DFT results

## HgZn2F6 [P-31m]
r2SCAN+rVV10 results
remark: or more
electrons' distance to the next band at their edge: 5.00 eV
electrons' least distance to the next band, among the states near their edge: 5.00 eV

## indium fluoride (InF₃) [R3̄c]
r2SCAN+rVV10 results
remark: or more
electrons' distance to the next band at their edge: 5.00 eV
electrons' least distance to the next band, among the states near their edge: 5.00 eV